Computed values

When trigonal Ag1 Ir1 Ni4 [P3m1] is calculated with optB86b-vdW, the average volume per atom is 12.6 Å3/atom.
When Cu3Ag6In2 [C2/m] (on the lattice of Au3Ag6In2) is calculated with r2SCAN+rVV10, the density of states N(E) averaged over approximately E_F ± 0.4 eV is 0.284 states/eV per atom.
We ran r²SCAN on hexagonal C1 Hf1 Mn1 [P-62m] and found that its density of states N(E) averaged over approximately E_F ± 0.2 eV is 0.437 states/eV per atom.
We ran SevenNet-0 (machine-learned potential) on rhombohedral Au1 Ba2 Br1 S2 [R-3m] and found that its formation enthalpy is -1.67 eV/atom.
We ran PET-OMat-S (machine-learned potential) on orthorhombic Hf2 Ni1 Si4 Ta1 [Pmm2] (remark: without LO-TO splitting) and found that its highest optical phonon frequency at Γ is 380 cm⁻¹.
We ran r²SCAN on tetragonal Se1 Sn3 Te2 [I4/mmm] (lattice fixed to that of Ge3SeTe2) and found that its mean nearest-neighbor separation is 2.873 Å and its mean Sn-site bond distance (CN = 6) is 2.935 Å.
When orthorhombic Cd1 Hg1 Mg1 Te4 Zn1 [Pmm2] (+1% axial strain in the [010] direction) is calculated with HSE06, the computed energy band gap is 1.49 eV.
When VTaCSe2 [P3m1] is calculated with rVV10, the formation enthalpy is -0.66 eV/atom.